Computed values

Q: What does ωB97M-V/C-PCM//B3LYP-D4 give for the aqueous cleavage of the B-O bond of B(OH)2-OSi(OH)3 (a cluster model of borosilicate glass) by acid hydrolysis with H3O⁺ (6 further explicit waters, etchant at 1 mol/L, associative path) (remark: this method missed its lab check; probably too high, as the hydronium must stay beside the bond)?
A: The Gibbs energy of the reactant complex relative to the separated reactants (25 °C) is 15.0 kJ/mol, the Gibbs energy of the first transition state relative to the separated reactants (B-O forms, 25 °C) is 51.1 kJ/mol, the Gibbs energy of the first intermediate relative to the separated reactants (adduct, 25 °C) is 44.4 kJ/mol, the Gibbs energy of the second intermediate relative to the separated reactants (adduct, 25 °C) is 58.1 kJ/mol and the Gibbs energy of the product complex relative to the separated reactants (25 °C) is 35.0 kJ/mol.

Task: estimate the ωB97M-V/C-PCM//B3LYP-D4 result for the aqueous cleavage of the Si-Ge bond of Si(OH)2-Ge on an edge of a ten-atom cage cut from silicon and capped with H, as on a (100) face, with Si elsewhere (a cluster model of SiGe) by HF2⁻ (3 further explicit waters, etchant at 1 mol/L, associative path) (remark: this method missed its lab check).
Answer: Gibbs energy of the reactant complex relative to the separated reactants (25 °C) 9.8 kJ/mol, Gibbs energy of the first transition state relative to the separated reactants (Si-F forms, 25 °C) 41.0 kJ/mol, Gibbs energy of the first intermediate relative to the separated reactants (adduct, 25 °C) 17.3 kJ/mol, Gibbs energy of the second transition state relative to the separated reactants (Si-Ge breaks, 25 °C) 18.7 kJ/mol, Gibbs energy of the second intermediate relative to the separated reactants (with the bond broken and a new group on the center, 25 °C) 0.8 kJ/mol and Gibbs energy of the third transition state relative to the separated reactants (H transfer, 25 °C) 18.6 kJ/mol

Q: What does ωB97M-V/C-PCM//B3LYP-D4 give for the reaction in water in which H₂O₂, acting with HCl, oxidizes the Ge–Si bond of GeH(SiH₃)₂-SiH₃ (a molecular model of SiGe) (3 further explicit waters, etchant at 1 mol/L, its parts already together, one-step oxidation) (remark: this method missed its lab check)?
A: The Gibbs energy of the reactant complex relative to the separated reactants (25 °C) is 43.1 kJ/mol, the Gibbs energy of the transition state relative to the separated reactants (Ge-O forms, Si-O forms, Ge-Si breaks, O-O breaks and 2 H transfers, 25 °C) is 151.5 kJ/mol and the Gibbs energy of the product complex relative to the separated reactants (25 °C) is -423.4 kJ/mol.

Q: What does r2SCAN-D4/SMD//B3LYP-D4 give for the aqueous cleavage of the Si-N bond of Si(NH2)2F-N(SiH3)2 (a cluster model of silicon nitride) by OH⁻ with N(CH3)4⁺ (3 further explicit waters, etchant at 1 mol/L, its parts already together, associative path) (remark: this method missed its lab check)?
A: The Gibbs energy of the reactant complex relative to the separated reactants (25 °C) is 30.2 kJ/mol, the Gibbs energy of the first transition state relative to the separated reactants (Si-O forms and H transfer, 25 °C) is 41.3 kJ/mol, the Gibbs energy of the intermediate relative to the separated reactants (adduct, 25 °C) is -14.2 kJ/mol, the Gibbs energy of the second transition state relative to the separated reactants (Si-N breaks and H transfer, 25 °C) is 35.0 kJ/mol and the Gibbs energy of the product complex relative to the separated reactants (25 °C) is -38.3 kJ/mol.

Q: What does DLPNO-CCSD(T)/CBS//B3LYP-D4 plus ωB97M-V/SMD solvation give for hydrolytic cleavage of the silicon–oxygen bond of the SiO₂ model compound Si(OH)₂F-OSiH₃ facilitated by aqueous H₃PO₄ (3 further explicit waters, etchant at 1 mol/L, associative path) (remark: this method missed its lab check)?
A: The Gibbs energy of the reactant complex relative to the separated reactants (25 °C) is 22.9 kJ/mol.

Task: estimate the LC-ωPBE-D3(BJ)/SMD//B3LYP-D4 result for the aqueous cleavage of the Ge-O bond of GeH(GeH3)2-OH (a cluster model of germanium) by OH⁻ (3 further explicit waters, etchant at 1 mol/L, associative path) (remark: this method missed its lab check).
Answer: Gibbs energy of the reactant complex relative to the separated reactants (25 °C) 17.0 kJ/mol, Gibbs energy of the first transition state relative to the separated reactants (Ge-O forms and H transfer, 25 °C) 39.9 kJ/mol, Gibbs energy of the intermediate relative to the separated reactants (adduct, 25 °C) 40.1 kJ/mol, Gibbs energy of the second transition state relative to the separated reactants (Ge-O breaks and H transfer, 25 °C) 40.3 kJ/mol and Gibbs energy of the product complex relative to the separated reactants (25 °C) 18.7 kJ/mol

Task: estimate the r2SCAN-D4/SMD//B3LYP-D4 result for Si-H scission in the SiGe cluster model SiH(GeH₃)₂-H by HF in the presence of H₃O⁺ in water (3 further explicit waters, etchant at 1 mol/L, its parts already together, direct path with no adduct) (remark: this method missed its lab check).
Answer: Gibbs energy of the reactant complex relative to the separated reactants (25 °C) 30.1 kJ/mol, Gibbs energy of the transition state relative to the separated reactants (Si-F forms, Si-H breaks and 3 H transfers, 25 °C) 89.7 kJ/mol and Gibbs energy of the product complex relative to the separated reactants (25 °C) -25.8 kJ/mol

Task: estimate the r2SCAN-D4/SMD//B3LYP-D4 result for H₃O⁺-assisted hydrolysis of Si(OH)₂F–OSi(OH)₃ (a cluster mimicking SiO₂) at the Si–O bond in water (2 further explicit waters, etchant at 1 mol/L, associative path) (remark: this method missed its lab check; probably too high, as the hydronium must stay beside the bond).
Answer: Gibbs energy of the reactant complex relative to the separated reactants (25 °C) 17.3 kJ/mol, Gibbs energy of the first transition state relative to the separated reactants (Si-O forms, 25 °C) 55.0 kJ/mol, Gibbs energy of the first intermediate relative to the separated reactants (adduct, 25 °C) 50.3 kJ/mol, Gibbs energy of the second transition state relative to the separated reactants (H transfer, 25 °C) 77.5 kJ/mol, Gibbs energy of the second intermediate relative to the separated reactants (adduct, 25 °C) 76.2 kJ/mol and Gibbs energy of the product complex relative to the separated reactants (25 °C) 42.7 kJ/mol

Q: What does LC-ωPBE-D3(BJ)/SMD//B3LYP-D4 give for the aqueous cleavage of the In-O bond of In(OH)2(H2O)-OSi(OH)3 (a cluster model of a silicate of In) by HF2⁻ (3 further explicit waters, etchant at 1 mol/L, a path on which the metal first binds the new group) (remark: this method missed its lab check; includes the metal's uptake of water; the metal may hold too few waters; forms with a further bridge, which can be much lower, were left out)?
A: The Gibbs energy of the reactant complex relative to the separated reactants (25 °C) is -41.4 kJ/mol, the Gibbs energy of the first transition state relative to the separated reactants (In-F forms, 25 °C) is -15.7 kJ/mol, the Gibbs energy of the first intermediate relative to the separated reactants (with the bond whole and a new group other than water on the metal, 25 °C) is -56.8 kJ/mol, the Gibbs energy of the second transition state relative to the separated reactants (In-F forms, 25 °C) is -21.9 kJ/mol, the Gibbs energy of the second intermediate relative to the separated reactants (with the bond whole and a new group other than water on the metal, 25 °C) is -56.5 kJ/mol and the Gibbs energy of the third transition state relative to the separated reactants (2 H transfers, 25 °C) is -38.6 kJ/mol.

Q: What does ωB97M-V/C-PCM//B3LYP-D4 give for the aqueous Si(OSiH₃)(OH)F-OSiH₃ + H₂PO₄⁻ reaction (Si–O cleavage, SiO₂ cluster model) (3 further explicit waters, etchant at 1 mol/L, associative path) (remark: this method missed its lab check)?
A: The Gibbs energy of the reactant complex relative to the separated reactants (25 °C) is -6.9 kJ/mol, the Gibbs energy of the first transition state relative to the separated reactants (Si-O forms, 25 °C) is 14.7 kJ/mol, the Gibbs energy of the intermediate relative to the separated reactants (adduct, 25 °C) is 8.1 kJ/mol, the Gibbs energy of the second transition state relative to the separated reactants (Si-O breaks and H transfer, 25 °C) is 32.2 kJ/mol and the Gibbs energy of the product complex relative to the separated reactants (25 °C) is 14.4 kJ/mol.

Q: What does LC-ωPBE-D3(BJ)/SMD//B3LYP-D4 give for the neutral aqueous hydrolysis of SiH(SiH₃)(OH)-H (a molecular model of silicon) at the Si–H bond (3 further explicit waters, in pure water, associative path) (remark: this method missed its lab check)?
A: The Gibbs energy of the reactant complex relative to the separated reactants (25 °C) is 15.4 kJ/mol, the Gibbs energy of the intermediate relative to the separated reactants (adduct, 25 °C) is 94.1 kJ/mol, the Gibbs energy of the second transition state relative to the separated reactants (Si-H breaks and H transfer, 25 °C) is 106.8 kJ/mol and the Gibbs energy of the product complex relative to the separated reactants (25 °C) is -68.4 kJ/mol.

Q: What does ωB97M-V/C-PCM//B3LYP-D4 give for the reaction in water in which HF, acting with H₃PO₄, cleaves the Si–N bond of a Si(CH₃)₂(NH₂)-NHSiH₃ cluster used to model SiCN (3 further explicit waters, etchant at 1 mol/L, its parts already together, associative path) (remark: this method missed its lab check)?
A: The Gibbs energy of the reactant complex relative to the separated reactants (25 °C) is -14.2 kJ/mol, the Gibbs energy of the first transition state relative to the separated reactants (Si-F forms and H transfer, 25 °C) is 17.3 kJ/mol, the Gibbs energy of the first intermediate relative to the separated reactants (adduct, 25 °C) is -11.3 kJ/mol, the Gibbs energy of the second intermediate relative to the separated reactants (adduct, 25 °C) is -27.8 kJ/mol and the Gibbs energy of the product complex relative to the separated reactants (25 °C) is -40.9 kJ/mol.

Q: What does ωB97M-V/C-PCM//B3LYP-D4 give for the combined attack of H₃PO₄(aq) and H₃O⁺(aq) that cleaves the Si–N bond in silicon nitride modeled as the cluster Si(NHSiH₃)(NH₂)₂-NH₂ (3 further explicit waters, etchant at 1 mol/L, its parts already together, associative path) (remark: this method missed its lab check)?
A: The Gibbs energy of the reactant complex relative to the separated reactants (25 °C) is -35.2 kJ/mol, the Gibbs energy of the first transition state relative to the separated reactants (Si-O forms, 25 °C) is -19.0 kJ/mol, the Gibbs energy of the first intermediate relative to the separated reactants (adduct, 25 °C) is -92.8 kJ/mol, the Gibbs energy of the second intermediate relative to the separated reactants (adduct, 25 °C) is -88.2 kJ/mol, the Gibbs energy of the second transition state relative to the separated reactants (Si-N breaks, 25 °C) is -63.1 kJ/mol and the Gibbs energy of the product complex relative to the separated reactants (25 °C) is -154.8 kJ/mol.

Task: estimate the ωB97M-V/SMD//B3LYP-D4 result for the aqueous oxidation of the Si-H bond of Si-H at a corner of a ten-atom cage cut from silicon and capped with H, as on a (111) face (a cluster model of silicon) by H2O2 with HCl (3 further explicit waters, etchant at 1 mol/L, its parts already together, one-step oxidation) (remark: this method missed its lab check).
Answer: Gibbs energy of the reactant complex relative to the separated reactants (25 °C) 31.5 kJ/mol and Gibbs energy of the product complex relative to the separated reactants (25 °C) -392.9 kJ/mol

Q: What does LC-ωPBE-D3(BJ)/SMD//B3LYP-D4 give for the wet-etch step in which aqueous HF₂⁻ breaks the Ge-O bond of the SiGe oxide model Ge(OH)₃-OSiH₃ (2 further explicit waters, etchant at 1 mol/L, associative path) (remark: this method missed its lab check)?
A: The Gibbs energy of the reactant complex relative to the separated reactants (25 °C) is 8.8 kJ/mol, the Gibbs energy of the first transition state relative to the separated reactants (Ge-F forms, 25 °C) is 28.5 kJ/mol, the Gibbs energy of the intermediate relative to the separated reactants (adduct, 25 °C) is 14.7 kJ/mol, the Gibbs energy of the second transition state relative to the separated reactants (Ge-O breaks and H transfer, 25 °C) is 43.2 kJ/mol and the Gibbs energy of the product complex relative to the separated reactants (25 °C) is 0.5 kJ/mol.

Q: What does PBE0-D3(BJ)/SMD//B3LYP-D4 give for the aqueous cleavage of the Ge-Si bond of Ge(OH)2-Si on an edge of a ten-atom cage cut from silicon and capped with H, as on a (100) face, with Si elsewhere (a cluster model of SiGe) by HF (3 further explicit waters, etchant at 1 mol/L, associative path) (remark: this method missed its lab check)?
A: The Gibbs energy of the reactant complex relative to the separated reactants (25 °C) is 10.7 kJ/mol, the Gibbs energy of the first transition state relative to the separated reactants (Ge-F forms, 25 °C) is 65.9 kJ/mol, the Gibbs energy of the first intermediate relative to the separated reactants (adduct, 25 °C) is 61.7 kJ/mol, the Gibbs energy of the second intermediate relative to the separated reactants (with the bond broken and a new group on the center, 25 °C) is 121.2 kJ/mol, the Gibbs energy of the third transition state relative to the separated reactants (2 H transfers, 25 °C) is 120.6 kJ/mol and the Gibbs energy of the product complex relative to the separated reactants (25 °C) is 19.2 kJ/mol.

Task: estimate the LC-ωPBE-D3(BJ)/SMD//B3LYP-D4 result for the aqueous cleavage of the Si-N bond of SiH(OH)2-NHSiH3 (a cluster model of silicon nitride) by HF2⁻ with NH4⁺ (3 further explicit waters, etchant at 1 mol/L, its parts already together, associative path) (remark: this method missed its lab check).
Answer: Gibbs energy of the reactant complex relative to the separated reactants (25 °C) 14.0 kJ/mol, Gibbs energy of the first transition state relative to the separated reactants (Si-F forms, 25 °C) 42.1 kJ/mol, Gibbs energy of the first intermediate relative to the separated reactants (adduct, 25 °C) 31.0 kJ/mol, Gibbs energy of the second transition state relative to the separated reactants (H transfer, 25 °C) 46.9 kJ/mol, Gibbs energy of the second intermediate relative to the separated reactants (adduct, 25 °C) 2.1 kJ/mol and Gibbs energy of the third transition state relative to the separated reactants (Si-N breaks, 25 °C) 12.6 kJ/mol

Task: estimate the r2SCAN-D4/SMD//B3LYP-D4 result for the aqueous cleavage of the Si-O bond of Si(OH)3-OC2H5 (a cluster model of deposited SiO2) by water (helped by H3PO4) (3 further explicit waters, etchant at 1 mol/L, associative path) (remark: this method missed its lab check).
Answer: Gibbs energy of the reactant complex relative to the separated reactants (25 °C) 9.8 kJ/mol, Gibbs energy of the first intermediate relative to the separated reactants (adduct, 25 °C) 58.6 kJ/mol, Gibbs energy of the second transition state relative to the separated reactants (H transfer, 25 °C) 53.3 kJ/mol, Gibbs energy of the second intermediate relative to the separated reactants (adduct, 25 °C) 60.7 kJ/mol and Gibbs energy of the product complex relative to the separated reactants (25 °C) -1.3 kJ/mol

Task: estimate the LC-ωPBE-D3(BJ)/SMD//B3LYP-D4 result for the aqueous cleavage of the Si-Si bond of Si(SiH3)(OH)2-SiH3 (a cluster model of silicon) by OH⁻ (6 further explicit waters, etchant at 1 mol/L, associative path) (remark: this method missed its lab check).
Answer: Gibbs energy of the reactant complex relative to the separated reactants (25 °C) -21.6 kJ/mol, Gibbs energy of the first transition state relative to the separated reactants (Si-O forms and 2 H transfers, 25 °C) 30.8 kJ/mol, Gibbs energy of the first intermediate relative to the separated reactants (adduct, 25 °C) 15.8 kJ/mol, Gibbs energy of the second transition state relative to the separated reactants (Si-Si breaks, 25 °C) 26.5 kJ/mol, Gibbs energy of the second intermediate relative to the separated reactants (with the bond broken and a new group on the center, 25 °C) -2.5 kJ/mol and Gibbs energy of the third transition state relative to the separated reactants (H transfer, 25 °C) -1.5 kJ/mol

Q: What does ωB97M-V/SMD//B3LYP-D4 give for Si(OH)₂F–OSiH₃ + H2O (aqueous Si–O cleavage, SiO₂ cluster model) (6 further explicit waters, in pure water, associative path) (remark: this method missed its lab check)?
A: The Gibbs energy of the reactant complex relative to the separated reactants (25 °C) is 11.4 kJ/mol, the Gibbs energy of the first transition state relative to the separated reactants (Si-O forms, 25 °C) is 36.7 kJ/mol, the Gibbs energy of the first intermediate relative to the separated reactants (adduct, 25 °C) is 30.9 kJ/mol, the Gibbs energy of the second intermediate relative to the separated reactants (adduct, 25 °C) is 46.7 kJ/mol, the Gibbs energy of the third intermediate relative to the separated reactants (adduct, 25 °C) is 48.0 kJ/mol and the Gibbs energy of the product complex relative to the separated reactants (25 °C) is 21.8 kJ/mol.

Task: estimate the ωB97M-V/SMD//B3LYP-D4 result for aqueous-phase Si–Cl cleavage through HF attack on a Si(SiH₃)₃–Cl cluster representing silicon after halogen etching (1 further explicit water, etchant at 1 mol/L, associative path) (remark: this method missed its lab check).
Answer: Gibbs energy of the reactant complex relative to the separated reactants (25 °C) 30.4 kJ/mol, Gibbs energy of the intermediate relative to the separated reactants (adduct, 25 °C) 42.2 kJ/mol and Gibbs energy of the product complex relative to the separated reactants (25 °C) 24.9 kJ/mol

Q: What does ωB97M-V/C-PCM//B3LYP-D4 give for acid-promoted Zr-O bond hydrolysis of ZrF₃-OSi(OH)₃ by H₃O⁺ in aqueous solution (cluster model of Zr silicate) (3 further explicit waters, etchant at 1 mol/L, hydrolysis) (remark: this method missed its lab check; includes the metal's uptake of water; the metal may hold too few waters; forms with a further bridge, which can be much lower, were left out)?
A: The Gibbs energy of the reactant complex relative to the separated reactants (25 °C) is -66.0 kJ/mol, the Gibbs energy of the transition state relative to the separated reactants (Zr-O breaks, 25 °C) is -70.3 kJ/mol and the Gibbs energy of the product complex relative to the separated reactants (25 °C) is -75.7 kJ/mol.

Task: estimate the ωB97M-V/SMD//B3LYP-D4 result for the aqueous cleavage of the Si-Ge bond of Si(GeH3)(OH)2-GeH3 (a cluster model of SiGe) by HF2⁻ (4 further explicit waters, etchant at 1 mol/L, associative path) (remark: this method missed its lab check).
Answer: Gibbs energy of the reactant complex relative to the separated reactants (25 °C) 17.7 kJ/mol, Gibbs energy of the first transition state relative to the separated reactants (Si-F forms, 25 °C) 43.2 kJ/mol, Gibbs energy of the first intermediate relative to the separated reactants (adduct, 25 °C) 28.6 kJ/mol, Gibbs energy of the second transition state relative to the separated reactants (Si-Ge breaks, 25 °C) 34.7 kJ/mol, Gibbs energy of the second intermediate relative to the separated reactants (with the bond broken and a new group on the center, 25 °C) 14.4 kJ/mol and Gibbs energy of the third transition state relative to the separated reactants (2 H transfers, 25 °C) 21.6 kJ/mol

Q: What does r2SCAN-D4/SMD//B3LYP-D4 give for the water-phase oxidation of Si-Si in the silicon model cluster SiH(SiH₃)F-SiH₃ by H₂O₂ with the F⁻ anion (3 further explicit waters, etchant at 1 mol/L, its parts already together, multistep oxidation) (remark: this method missed its lab check)?
A: The Gibbs energy of the reactant complex relative to the separated reactants (25 °C) is 14.5 kJ/mol, the Gibbs energy of the intermediate relative to the separated reactants (adduct, 25 °C) is 13.9 kJ/mol, the Gibbs energy of the second transition state relative to the separated reactants (Si-O forms, Si-Si breaks, O-O breaks and 3 H transfers, 25 °C) is 12.6 kJ/mol and the Gibbs energy of the product complex relative to the separated reactants (25 °C) is -519.4 kJ/mol.

Q: What does PBE0-D3(BJ)/SMD//B3LYP-D4 give for the Sn-O bond-breaking step in wet etching of a tin-oxo resist by aqueous HF (cluster model Sn(OH)₃-OSn(OH)₂CH₃) (3 further explicit waters, etchant at 1 mol/L, a path on which the metal first binds the new group) (remark: this method missed its lab check; includes the metal's uptake of water; the metal may hold too few waters; forms with a further bridge, which can be much lower, were left out)?
A: The Gibbs energy of the reactant complex relative to the separated reactants (25 °C) is -38.0 kJ/mol, the Gibbs energy of the first transition state relative to the separated reactants (Sn-F forms and H transfer, 25 °C) is -1.4 kJ/mol, the Gibbs energy of the intermediate relative to the separated reactants (with the bond whole and a new group other than water on the metal, 25 °C) is -59.9 kJ/mol, the Gibbs energy of the second transition state relative to the separated reactants (Sn-O breaks, 25 °C) is -26.5 kJ/mol and the Gibbs energy of the product complex relative to the separated reactants (25 °C) is -48.9 kJ/mol.

Task: estimate the PBE0-D3(BJ)/SMD//B3LYP-D4 result for Si–Ge oxidation by ClO⁻(aq) in SiGe modeled as the SiH(OH)₂-GeH₃ cluster (3 further explicit waters, etchant at 1 mol/L, multistep oxidation) (remark: this method missed its lab check).
Answer: Gibbs energy of the reactant complex relative to the separated reactants (25 °C) 8.3 kJ/mol, Gibbs energy of the first transition state relative to the separated reactants (Si-O forms, 25 °C) 36.6 kJ/mol, Gibbs energy of the intermediate relative to the separated reactants (adduct, 25 °C) 26.4 kJ/mol, Gibbs energy of the second transition state relative to the separated reactants (Ge-O forms, Si-Ge breaks and O-Cl breaks, 25 °C) 31.9 kJ/mol and Gibbs energy of the product complex relative to the separated reactants (25 °C) -426.7 kJ/mol

Q: What does ωB97M-V/SMD//B3LYP-D4 give for Al(OH)₂(H₂O)–AsH₂ + H2O (aqueous Al–As cleavage, AlAs cluster model) (3 further explicit waters, in pure water, hydrolysis) (remark: this method missed its lab check; includes the metal's uptake of water; the metal may hold too few waters)?
A: The Gibbs energy of the reactant complex relative to the separated reactants (25 °C) is -11.6 kJ/mol, the Gibbs energy of the first transition state relative to the separated reactants (Al-As breaks, 25 °C) is 25.1 kJ/mol, the Gibbs energy of the intermediate relative to the separated reactants (with the bond broken and no new group other than water on the metal, 25 °C) is 5.7 kJ/mol and the Gibbs energy of the product complex relative to the separated reactants (25 °C) is -80.7 kJ/mol.

Q: What does ωB97M-V/SMD//B3LYP-D4 give for the aqueous oxidation of the Si-Si bond of Si(SiH3)(OH)2-SiH3 (a cluster model of silicon) by H2O2 (no further explicit waters, etchant at 1 mol/L, one-step oxidation) (remark: this method missed its lab check)?
A: The Gibbs energy of the reactant complex relative to the separated reactants (25 °C) is 21.5 kJ/mol and the Gibbs energy of the product complex relative to the separated reactants (25 °C) is -538.7 kJ/mol.

Q: What does r2SCAN-D4/SMD//B3LYP-D4 give for the aqueous cleavage of the In-As bond of In(OH)2(H2O)-AsH2 (a cluster model of InAs) by OH⁻ (4 further explicit waters, etchant at 1 mol/L, hydrolysis) (remark: this method missed its lab check; includes the metal's uptake of water; the metal may hold too few waters)?
A: The Gibbs energy of the reactant complex relative to the separated reactants (25 °C) is -46.5 kJ/mol, the Gibbs energy of the first transition state relative to the separated reactants (In-As breaks, 25 °C) is 55.7 kJ/mol, the Gibbs energy of the intermediate relative to the separated reactants (with the bond broken and no new group other than water on the metal, 25 °C) is 43.0 kJ/mol, the Gibbs energy of the second transition state relative to the separated reactants (H transfer, 25 °C) is 51.3 kJ/mol and the Gibbs energy of the product complex relative to the separated reactants (25 °C) is 4.6 kJ/mol.

Task: estimate the ωB97M-V/SMD//B3LYP-D4 result for the aqueous Sn(OH)-OSnOH + HF₂⁻ reaction (Sn–O cleavage, SnO cluster model) (3 further explicit waters, etchant at 1 mol/L, a path on which the metal first binds the new group) (remark: this method missed its lab check; includes the metal's uptake of water; the metal may hold too few waters; forms with a further bridge, which can be much lower, were left out).
Answer: Gibbs energy of the reactant complex relative to the separated reactants (25 °C) -70.8 kJ/mol, Gibbs energy of the first transition state relative to the separated reactants (Sn-F forms and H transfer, 25 °C) -63.2 kJ/mol, Gibbs energy of the first intermediate relative to the separated reactants (with the bond whole and a new group other than water on the metal, 25 °C) -94.2 kJ/mol, Gibbs energy of the second transition state relative to the separated reactants (Sn-F forms and Sn-O breaks, 25 °C) -78.4 kJ/mol, Gibbs energy of the second intermediate relative to the separated reactants (with the bond whole and a new group other than water on the metal, 25 °C) -115.5 kJ/mol and Gibbs energy of the product complex relative to the separated reactants (25 °C) -92.8 kJ/mol

Q: What does LC-ωPBE-D3(BJ)/SMD//B3LYP-D4 give for the aqueous cleavage of the Si-C bond of SiF3-CH2SiH3 (a cluster model of SiC or SiCO) by F⁻ with NH4⁺ (3 further explicit waters, etchant at 1 mol/L, its parts already together, associative path) (remark: this method missed its lab check)?
A: The Gibbs energy of the reactant complex relative to the separated reactants (25 °C) is 51.9 kJ/mol, the Gibbs energy of the first transition state relative to the separated reactants (Si-F forms and Si-O forms, 25 °C) is 82.0 kJ/mol, the Gibbs energy of the intermediate relative to the separated reactants (adduct, 25 °C) is 18.9 kJ/mol, the Gibbs energy of the second transition state relative to the separated reactants (Si-C breaks and H transfer, 25 °C) is 117.4 kJ/mol and the Gibbs energy of the product complex relative to the separated reactants (25 °C) is -95.1 kJ/mol.

Task: estimate the LC-ωPBE-D3(BJ)/SMD//B3LYP-D4 result for WO₂(OH)–OWO₂OH + H2O (aqueous W–O cleavage, WO₃ cluster model) (2 further explicit waters, in pure water, hydrolysis) (remark: this method missed its lab check; includes the metal's uptake of water; the metal may hold too few waters; forms with a further bridge, which can be much lower, were left out).
Answer: Gibbs energy of the reactant complex relative to the separated reactants (25 °C) -26.9 kJ/mol and Gibbs energy of the product complex relative to the separated reactants (25 °C) -3.0 kJ/mol